| compound | space group | theory | remark | ΔH_mix relative to SrZrP₂O₈ (C2/m) and SrZrAs₂O₈ (C2/m) [meV atom⁻¹] |
|---|---|---|---|---|
| SrZrAsPO8 | Cm | optB88-vdW | doubtful: it includes the strain energy of another functional's geometry | 4.421 |